{"compound": "amorphous InGaZnO₄ (a-InGaZnO₄)", "system": "In atom (bonded to 5 O; to 6 O without the defect; 2.72 Å from the defect) at interstitial H (charge +1; as a hydroxyl; nearest metals Ga at 2.4 Å, Zn at 2.5 Å, In at 2.7 Å, Ga at 2.8 Å and In at 3.1 Å)", "method": "r²SCAN", "remark": "not checked against measurements; a learned potential made the glass; without the cell's charged background, about 0.2 eV higher per unit of positive charge; with the core hole its sign may differ", "In 1s binding energy shift in the initial-state approximation, relative to the In mean in the pristine film [eV]": 0.33, "initial-state contribution to the In 1s binding energy shift, referenced to the same atom with no defect present [eV]": 0.17}
{"compound": "a-In–Ga–Zn–O with cation ratio In:Ga:Zn = 2:1:2", "system": "In atom (bonded to 6 O; to 5 O without the defect; 2.81 Å from the defect) at interstitial H (charge -1; as a hydroxyl; nearest metals Zn at 2.5 Å, In at 2.6 Å, Ga at 2.6 Å, Zn at 2.6 Å and Zn at 2.7 Å)", "method": "r²SCAN", "remark": "not checked against measurements; a learned potential made the glass; it may ionize in a larger cell; metals trap two of the electrons, and in HSE06 such forms are almost never as stable as charge +1; without the cell's charged background, about 0.2 eV higher per unit of positive charge; with the core hole its sign may differ", "In 1s binding energy shift in the initial-state approximation, relative to the In mean in the pristine film [eV]": -0.14, "initial-state contribution to the In 1s binding energy shift, referenced to the same atom with no defect present [eV]": -0.11}